Simulation summary

1. OH-terminated amorphous HfO$_2$ (6.7 OH nm⁻²), reaction O-H* + HfCp(NMe2)3 → O-Hf(C5H5)(NMe2)2* + HNMe2 (HfCp(NMe2)3 = (cyclopentadienyl)tris(dimethylamido)hafnium) at a full inhibitor layer of ethanol (bound by EtOH + OH* → C2H5O* + H2O; 5.9 per nm²), less one molecule per cell,, supercell area 1.19 nm², p$_{gas}$ = 10 Pa: transition-state theory on rev-vdW-DF2//r2SCAN+rVV10 (remark: not checked against measurements; one patch of a glass that a learned potential made; with estimated vibrations) activation energy of the reaction from the adsorbed state, from the local Arrhenius slope at 250 °C 2.27 eV, base-10 logarithm of the unimolecular rate constant from the adsorbed state in s⁻¹ at 250 °C -13.8, log10 of the reaction probability at 250 °C -28.8
2. OH-terminated amorphous SiO$_2$ (4.1 OH nm⁻²), reaction O-H* + MoCl5 → O-MoCl4* + HCl at a full inhibitor layer of pinacolborane (bound by HBpin + H* → BC6H12O2* + H2; 2.8 per nm²), less one molecule per cell,, supercell area 1.45 nm², p$_{gas}$ = 10 Pa: transition-state theory on r2SCAN+rVV10 (remark: not checked against measurements; one patch of a glass that a learned potential made; the slab has a lower form; with estimated vibrations) activation energy of the reaction from the adsorbed state, from the local Arrhenius slope at 400 °C 0.91 eV, log10 of the first-order pre-exponential factor for reaction of the adsorbed species in s⁻¹ at 400 °C 12.1, base-10 logarithm of the unimolecular rate constant from the adsorbed state in s⁻¹ at 400 °C 5.3, log10(k$_{rev}$/s⁻¹) at 400 °C 8.8, E$_a$,des of the gaseous product at 400 °C (Arrhenius) 0.32 eV, log10 of the frequency factor for desorption of the gaseous product in s⁻¹ at 400 °C 14.3
3. Cu(111) (clean surface), reaction HfCp(NMe2)3 → C11H22HfN3* + H* (by C-H scission; HfCp(NMe2)3 = (cyclopentadienyl)tris(dimethylamido)hafnium) at a full inhibitor layer of methanethiol (bound by MeSH → CH3S* + ½ H2; 6.1 per nm²), less one molecule per cell,, supercell area 1.48 nm², p$_{gas}$ = 10 Pa: transition-state theory on r2SCAN+rVV10 (remark: not checked against measurements; an unconfirmed saddle; the inhibitors move aside, over an unknown barrier; with estimated vibrations) activation energy of the reaction from the adsorbed state, from the local Arrhenius slope at 250 °C 0.75 eV, log10 of the first-order pre-exponential factor for reaction of the adsorbed species in s⁻¹ at 250 °C 12.7, base-10 logarithm of the unimolecular rate constant from the adsorbed state in s⁻¹ at 250 °C 5.5, log10 of the reaction probability at 250 °C -6.2
4. a-WO$_3$ surface (4.1 OH nm⁻²) representing the native oxide of tungsten, reaction OH* + BuSH → SBu* + H2O (BuSH = butanethiol), supercell area 1.46 nm², p$_{gas}$ = 10 Pa: transition-state theory on optB88-vdW//r2SCAN+rVV10 (remark: r2SCAN+rVV10 missed its lab check on sticking probabilities; an upper limit; from a constrained structure, not a true saddle; one patch of a glass that a learned potential made; with estimated vibrations) activation energy of the reaction from the adsorbed state, from the local Arrhenius slope at 250 °C 1.39 eV, base-10 logarithm of the unimolecular rate constant from the adsorbed state in s⁻¹ at 250 °C -0.5, log10 of the reaction probability at 250 °C -9.0
5. OH-terminated amorphous TiO$_2$ (4.1 OH nm⁻²), reaction Ru(tmm)(CO)3 → Ru(tmm)(CO)2* + CO (Ru(tmm)(CO)3 = tricarbonyl(trimethylenemethane)ruthenium) at a full inhibitor layer of pyridine (bound by pyridine + H* → C5H6N*; 1.4 per nm²), supercell area 1.46 nm², p$_{gas}$ = 10 Pa: transition-state theory on HSE06-D3(BJ)//r2SCAN+rVV10 (remark: not checked against measurements; an unconfirmed saddle; one patch of a glass that a learned potential made; the reference layer relaxed to a lower form; with estimated vibrations) activation energy of the reaction from the adsorbed state, from the local Arrhenius slope at 250 °C 1.73 eV, base-10 logarithm of the unimolecular rate constant from the adsorbed state in s⁻¹ at 250 °C -3.9, log10(k$_{rev}$/s⁻¹) at 250 °C 6.1, log10 of the reaction probability at 250 °C -14.4
6. Ru(0001) (clean surface), reaction Ru(chd)(CO)3 → C9H7O3Ru* + H* (by C-H scission; Ru(chd)(CO)3 = tricarbonyl(1,3-cyclohexadiene)ruthenium) at a full inhibitor layer of acetylacetone (enol) (bound by Hacac → C5H7O2* + ½ H2; 2.5 per nm²), less one molecule per cell,, supercell area 1.57 nm², p$_{gas}$ = 10 Pa: transition-state theory on rev-vdW-DF2//r2SCAN+rVV10 (remark: not checked against measurements; with estimated vibrations) activation energy of the reaction from the adsorbed state, from the local Arrhenius slope at 250 °C 1.18 eV, base-10 logarithm of the unimolecular rate constant from the adsorbed state in s⁻¹ at 250 °C 1.7, log10(k$_{rev}$/s⁻¹) at 250 °C 5.2, log10 of the reaction probability at 250 °C 0.0
7. Mo(110) (clean surface), reaction Hacac → C5H7O2* + H* (by C-H scission; Hacac = acetylacetone (enol)), supercell area 1.12 nm², p$_{gas}$ = 10 Pa: transition-state theory on r2SCAN+rVV10 (remark: this method missed its lab check on sticking probabilities) activation energy of the reaction from the adsorbed state, from the local Arrhenius slope at 250 °C 0.12 eV, log10 of the first-order pre-exponential factor for reaction of the adsorbed species in s⁻¹ at 250 °C 13.2, base-10 logarithm of the unimolecular rate constant from the adsorbed state in s⁻¹ at 250 °C 12.0, log10(k$_{rev}$/s⁻¹) at 250 °C 5.3, log10 of the reaction probability at 250 °C 0.0
8. bare TiN(100), reaction [C5H7O2]* + Mo(C6H6)2 → [C5H7O2]Mo(C6H6)* + C6H6 at a full inhibitor layer of acetylacetone (enol) (bound by Hacac → C5H7O2* + ½ H2; 3.4 per nm²), 1.78 nm² cell, gas at 10 Pa: transition-state theory on rev-vdW-DF2//r2SCAN+rVV10 (remark: not checked against measurements; a higher saddle may lie on the way; a spectator ligand has slipped on or left its metal; an unconfirmed saddle; its electronic state is in doubt; with estimated vibrations) activation energy of the reaction from the adsorbed state, from the local Arrhenius slope at 250 °C 4.04 eV, base-10 logarithm of the unimolecular rate constant from the adsorbed state in s⁻¹ at 250 °C -26.2
9. amorphous Si$_3$N$_4$ surface with 4.3 NH$_2$ nm⁻² and 4.3 NH nm⁻², reaction [C6H3N3]H* + RuO4 → [C6H3N3]ORuO2(OH)* at a full inhibitor layer of benzotriazole (bound by benzotriazole + NH2* → C6H4N3* + NH3; 3.4 per nm²), less one molecule per cell,, supercell area 1.16 nm², p$_{gas}$ = 10 Pa: transition-state theory on optB88-vdW//r2SCAN+rVV10 (remark: not checked against measurements; its edge-sharing tetrahedra may be unusually reactive; one patch of a glass that a learned potential made; the slab has a lower form; with estimated vibrations) activation energy of the reaction from the adsorbed state, from the local Arrhenius slope at 250 °C 1.07 eV, base-10 logarithm of the unimolecular rate constant from the adsorbed state in s⁻¹ at 250 °C 1.6, log10(k$_{rev}$/s⁻¹) at 250 °C -2.8, log10 of the reaction probability at 250 °C -7.1
10. bare W(110), reaction HfCl4 → HfCl3* + Cl* at a full inhibitor layer of thiophene (bound by thiophene → C4H4S*; 2.7 per nm²), less one molecule per cell,, 1.48 nm² cell, gas at 10 Pa: transition-state theory on optB88-vdW//r2SCAN+rVV10 (remark: not checked against measurements; an unconfirmed saddle; with estimated vibrations) activation energy of the reaction from the adsorbed state, from the local Arrhenius slope at 250 °C 0.76 eV, base-10 logarithm of the unimolecular rate constant from the adsorbed state in s⁻¹ at 250 °C 5.8, log10(k$_{rev}$/s⁻¹) at 250 °C 9.9, log10(r$_{fwd}$ / s⁻¹) per site at 250 °C, reverse reaction neglected 4.1
11. Cl/Si(100)-(2×1) at one Cl per dimer atom, reaction GeCl4 → GeCl3* + Cl* (opening one of the surface's Si-Si bonds), supercell area 1.18 nm², p$_{gas}$ = 10 Pa: transition-state theory on HSE06-D3(BJ)//r2SCAN+rVV10 (remark: r2SCAN+rVV10 missed its lab check on sticking probabilities; a higher saddle may lie on the way; its electronic state is in doubt; the saddle covers only part of the step) activation energy of the reaction from the adsorbed state, from the local Arrhenius slope at 250 °C 2.23 eV, base-10 logarithm of the unimolecular rate constant from the adsorbed state in s⁻¹ at 250 °C -9.3, log10(k$_{rev}$/s⁻¹) at 250 °C 5.8, log10(r$_{fwd}$ / s⁻¹) per site at 250 °C, reverse reaction neglected -18.4
12. wurtzite CoO(0001) with 5.7 bridging OH per nm² (a model of cobalt's native oxide), reaction [C2H3O2]* + MoCl5 → Cl* + [C2H3O2]MoCl4* at a full inhibitor layer of acetic acid (bound by AcOH + OH* → C2H3O2* + H2O; 5.7 per nm²), 1.40 nm² cell, gas at 10 Pa: transition-state theory on HSE06-D3(BJ)//r2SCAN+rVV10 (remark: not checked against measurements; from a constrained structure, not a true saddle; its electronic state is in doubt; the adsorbed precursor is ionized, so this holds only at about one per cell; with estimated vibrations) activation energy of the reaction from the adsorbed state, from the local Arrhenius slope at 400 °C 0.85 eV, base-10 logarithm of the unimolecular rate constant from the adsorbed state in s⁻¹ at 400 °C 5.9, log10(r$_{fwd}$ / s⁻¹) per site at 400 °C, reverse reaction neglected -4.2
13. OH-terminated amorphous Al$_2$O$_3$ (7.2 OH nm⁻²), reaction [C2H3O2]* + Mo(MeCp)(CO)2(NO) → [C2H3O2]Mo(MeCp)(CO)(NO)* + CO (Mo(MeCp)(CO)2(NO) = dicarbonyl(methylcyclopentadienyl)(nitrosyl)molybdenum) at a full inhibitor layer of acetic acid (bound by AcOH + OH* → C2H3O2* + H2O; 5.4 per nm²), supercell area 1.11 nm², p$_{gas}$ = 10 Pa: transition-state theory on optB88-vdW//r2SCAN+rVV10 (remark: not checked against measurements; from a constrained structure, not a true saddle; one patch of a glass that a learned potential made; the reference layer relaxed to a lower form; the slab has a lower form; with estimated vibrations) activation energy of the reaction from the adsorbed state, from the local Arrhenius slope at 250 °C 1.54 eV, base-10 logarithm of the unimolecular rate constant from the adsorbed state in s⁻¹ at 250 °C -3.1, log10(k$_{rev}$/s⁻¹) at 250 °C 10.3, log10 of the reaction probability at 250 °C -14.1
14. Co(0001) (clean surface), reaction HfCp(OMe)3 → C8H13HfO3* + H* (by C-H scission; HfCp(OMe)3 = (cyclopentadienyl)trimethoxohafnium), supercell area 0.84 nm², p$_{gas}$ = 10 Pa: transition-state theory on optB88-vdW//r2SCAN+rVV10 (remark: r2SCAN+rVV10 missed its lab check on sticking probabilities; crowded by its periodic images) activation energy of the reaction from the adsorbed state, from the local Arrhenius slope at 250 °C 0.56 eV, base-10 logarithm of the unimolecular rate constant from the adsorbed state in s⁻¹ at 250 °C 7.6, log10(k$_{rev}$/s⁻¹) at 250 °C 5.8, log10 of the reaction probability at 250 °C 0.0
15. bare Si-Co-Si-terminated CoSi$_2$(111) surface, reaction Hf(NMe2)4 → C8H23HfN4* + H* (by C-H scission; Hf(NMe2)4 = tetrakis(dimethylamido)hafnium), supercell area 1.10 nm², p$_{gas}$ = 10 Pa: transition-state theory on rev-vdW-DF2//r2SCAN+rVV10 (remark: this method missed its lab check on sticking probabilities; with estimated vibrations) activation energy of the reaction from the adsorbed state, from the local Arrhenius slope at 250 °C 1.16 eV, base-10 logarithm of the unimolecular rate constant from the adsorbed state in s⁻¹ at 250 °C 2.0, log10(k$_{rev}$/s⁻¹) at 250 °C 10.4, log10 of the reaction probability at 250 °C 0.0